[PBEsol] SrTe3 (space group P4/mbm): mean electron effective mass = 0.15 m_e